DFT results

Within DFT-HSE06, a neutral O vacancy defect (Vac$_\text{O}$) in Cu$_7$BiO$_{12}$ (space group Im$\bar{3}$, no. 204) (simulation box of 40 atoms) is found to have an electronic density of states near the Fermi level (within about 0.4 eV) of 0.241 states/eV per atom.